Simulation summary

We ran GFN1-xTB (tight binding) on Ga3InP4 (space group Cm) ((100) biaxial strain, ε = +1.2%) and found that its volume is 23.5 Å³ per atom.

When InGa3As4 (space group P3m1) is calculated with PET-MAD-S 1.6+D3(BJ) (machine-learned potential), the volume is 23.8 Å³ per atom.